HSE12s predicts that Gd substituting for Mo in MoP2 (Cmc21) (1 in 12) has an electronic DOS in a window of about ±0.4 eV centered on the Fermi energy of 0.162 states/eV per atom, a near-E<sub>F</sub> spin polarization of -6.25 %, a total magnetic moment per cell of 7.6 μB and a max. atomic spin moment m<sub>s</sub> of 7.084 μB.
r2SCAN predicts that SrAl12 (I4/mmm) has an electronic DOS in a window of about ±0.4 eV centered on the Fermi energy of 0.395 states/eV per atom.
r2SCAN predicts that BaCaMg (C2/m) has an electronic DOS in a window of about ±0.4 eV centered on the Fermi energy of 1.173 states/eV per atom.
HSE06 predicts that Ba<sub>4</sub>Ni (Fdd2, orthorhombic) has an electronic DOS in a window of about ±0.4 eV centered on the Fermi energy of 0.764 states/eV per atom.
LDA predicts that S substituting for N in TaNbN2 (P-3m1) (25% S) has an electronic DOS in a window of about ±0.4 eV centered on the Fermi energy of 0.432 states/eV per atom.
PBEsol gives a neutral vacant silver site (VAg) in AgCuFeO<sub>4</sub> (Imma, orthorhombic) (cell size N<sub>atoms</sub> = 28) an electronic DOS in a window of about ±0.4 eV centered on the Fermi energy of 0.482 states/eV per atom, a near-E<sub>F</sub> spin polarization of -34.72 %, a total magnetic moment per cell of 8.982 μB and a max. atomic spin moment m<sub>s</sub> of 1.894 μB.
N12 predicts that AlCr<sub>12</sub>GaGe<sub>2</sub> (Fm-3, cubic) has an electronic DOS in a window of about ±0.4 eV centered on the Fermi energy of 0.750 states/eV per atom.
PBEsol predicts that a neutral vacant iron site (VFe) in Ba<sub>3</sub>BiFe<sub>2</sub>O<sub>9</sub> (P-3m1, trigonal) (cell size N<sub>atoms</sub> = 30) has an electronic DOS in a window of about ±0.4 eV centered on the Fermi energy of 0.325 states/eV per atom, a near-E<sub>F</sub> spin polarization of 20.54 %, a total magnetic moment per cell of 10.06 μB and a max. atomic spin moment m<sub>s</sub> of 2.666 μB.
HSE12s gives a neutral vacant gold site (Va<sub>Au</sub>) in AuV<sub>5</sub> (Cmmm, orthorhombic) (cell size N<sub>atoms</sub> = 24) an electronic DOS in a window of about ±0.4 eV centered on the Fermi energy of 0.775 states/eV per atom.
PBEsol predicts that Ba<sub>2</sub>MgSr (P4mm, tetragonal) has an electronic DOS in a window of about ±0.4 eV centered on the Fermi energy of 1.353 states/eV per atom.
rev-vdW-DF2 predicts that a neutral vacant gold site (VAu) in AuBiSr<sub>2</sub> (P4/mmm, tetragonal) (cell size N<sub>atoms</sub> = 32) has an electronic DOS in a window of about ±0.4 eV centered on the Fermi energy of 0.347 states/eV per atom.
rVV10 gives a neutral vacant oxygen site (Va<sub>O</sub>) (4-fold site) in NbO<sub>4</sub>V (P-6m2, hexagonal) (cell size N<sub>atoms</sub> = 24) an electronic DOS in a window of about ±0.4 eV centered on the Fermi energy of 0.507 states/eV per atom, a near-E<sub>F</sub> spin polarization of -15.65 %, a total magnetic moment per cell of 0.620 μB and a max. atomic spin moment m<sub>s</sub> of 0.580 μB.
r2SCAN+SOC gives La substituting for Sr in SrCa2Zn2 (C2/m) (1 in 5) an electronic DOS in a window of about ±0.4 eV centered on the Fermi energy of 0.818 states/eV per atom.
r2SCAN predicts that a neutral N vacancy (next to 1 Hf, 2 Ti and 3 Zr) in HfZr2TiN4 (C2/m) (32-atom cell) has an electronic DOS in a window of about ±0.4 eV centered on the Fermi energy of 0.373 states/eV per atom.
r2SCAN predicts that a gallium dopant on an aluminum site (GaAl) (site 1 of 2) in Al<sub>3</sub>Ni<sub>2</sub>Y (P6/mmm, hexagonal) (1-in-18 replacement) has an electronic DOS in a window of about ±0.4 eV centered on the Fermi energy of 0.431 states/eV per atom.
HISS predicts that AgAl<sub>2</sub>Cu<sub>2</sub> (P4/mbm, tetragonal) has an electronic DOS in a window of about ±0.4 eV centered on the Fermi energy of 0.180 states/eV per atom.
PBEsol gives Hf<sub>3</sub>NZr<sub>6</sub> (Cmc2<sub>1</sub>, orthorhombic) an electronic DOS in a window of about ±0.4 eV centered on the Fermi energy of 0.830 states/eV per atom.
HSE06 predicts that CrSc<sub>6</sub>Te<sub>2</sub> (P-62m, hexagonal) has an electronic DOS in a window of about ±0.4 eV centered on the Fermi energy of 0.544 states/eV per atom.
PBEsol predicts that a neutral Co vacancy in ScCo2In (P4/mmm) (32-atom cell) has an electronic DOS in a window of about ±0.4 eV centered on the Fermi energy of 0.567 states/eV per atom.
TM predicts that a copper dopant on a cobalt site (CuCo) (site 1 of 4) in Co<sub>7</sub>Ge<sub>4</sub> (P-6m2, hexagonal) (1-in-21 replacement) has an electronic DOS in a window of about ±0.4 eV centered on the Fermi energy of 0.946 states/eV per atom, a near-E<sub>F</sub> spin polarization of -31.34 %, a total magnetic moment per cell of 11.71 μB and a max. atomic spin moment m<sub>s</sub> of 1.091 μB.
MS0 gives a niobium dopant on a tantalum site (NbTa) in CrMo<sub>2</sub>N<sub>2</sub>Ta (P4mm, tetragonal) (1-in-4 replacement) an electronic DOS in a window of about ±0.4 eV centered on the Fermi energy of 0.337 states/eV per atom, a near-E<sub>F</sub> spin polarization of 6.23 %, a total magnetic moment per cell of 6.788 μB and a max. atomic spin moment m<sub>s</sub> of 2.133 μB.
r2SCAN gives a sodium dopant on an iron site (NaFe) in CuAl2-type FeSn<sub>2</sub> (1-in-8 replacement) (remark: not the ground state) an electronic DOS in a window of about ±0.4 eV centered on the Fermi energy of 0.514 states/eV per atom, a near-E<sub>F</sub> spin polarization of -24.03 %, a total magnetic moment per cell of 16.32 μB and a max. atomic spin moment m<sub>s</sub> of 2.811 μB.
PBEsol gives a beryllium dopant on a silicon site (BeSi) in CrB-type ScSi (Cmcm, orthorhombic) (1-in-14 replacement) an electronic DOS in a window of about ±0.4 eV centered on the Fermi energy of 0.557 states/eV per atom.
HSE06 gives Co<sub>3</sub>Hf<sub>2</sub>Mn (R-3m, rhombohedral) an electronic DOS in a window of about ±0.4 eV centered on the Fermi energy of 0.411 states/eV per atom, a near-E<sub>F</sub> spin polarization of -4.51 % and a max. atomic spin moment m<sub>s</sub> of 3.263 μB.
r2SCAN gives neutral antisite platinum on the silicon sublattice (PtSi) in PbPt<sub>5</sub>Si (P4/mmm, tetragonal) (cell size N<sub>atoms</sub> = 28) an electronic DOS in a window of about ±0.4 eV centered on the Fermi energy of 0.497 states/eV per atom.
HSE12 predicts that a tin dopant on a germanium site (SnGe) in tetragonal Ge<sub>2</sub>Mo (1-in-18 replacement) has an electronic DOS in a window of about ±0.4 eV centered on the Fermi energy of 0.077 states/eV per atom.
PBEsol gives a cadmium dopant on an aluminum site (CdAl) (next to 8 Al, 2 Sc and 2 Ti) in Al<sub>6</sub>ScTi (P4/mmm, tetragonal) (1-in-24 replacement) an electronic DOS in a window of about ±0.4 eV centered on the Fermi energy of 0.401 states/eV per atom.
rev-vdW-DF2 predicts that a neutral vacant cobalt site (VCo) (site 2 of 4) in Co<sub>4</sub>Ir<sub>2</sub>TaTi (Pmm2, orthorhombic) (cell size N<sub>atoms</sub> = 32) has an electronic DOS in a window of about ±0.4 eV centered on the Fermi energy of 1.116 states/eV per atom, a near-E<sub>F</sub> spin polarization of -3.63 %, a total magnetic moment per cell of 1.255 μB and a max. atomic spin moment m<sub>s</sub> of 0.128 μB.
r2SCAN predicts that a molybdenum dopant on a germanium site (MoGe) in GeNi<sub>2</sub> (P6<sub>3</sub>/mmc, hexagonal) (16.7% Mo substitution) has an electronic DOS in a window of about ±0.4 eV centered on the Fermi energy of 0.608 states/eV per atom.
HSE06 gives neutral antisite nitrogen on the gallium sublattice (NGa) in GaNRuSr<sub>2</sub> (P4/mmm, tetragonal) (cell size N<sub>atoms</sub> = 30) an electronic DOS in a window of about ±0.4 eV centered on the Fermi energy of 0.391 states/eV per atom.
BEEF-vdW predicts that an aluminum dopant on an indium site (AlIn) in In<sub>2</sub>Mg<sub>3</sub>Sn<sub>3</sub> (P-1, triclinic) (1-in-8 replacement) has an electronic DOS in a window of about ±0.4 eV centered on the Fermi energy of 0.440 states/eV per atom.
r2SCAN+rVV10 gives GeTe (Fmmm, orthorhombic) an electronic DOS in a window of about ±0.4 eV centered on the Fermi energy of 0.270 states/eV per atom.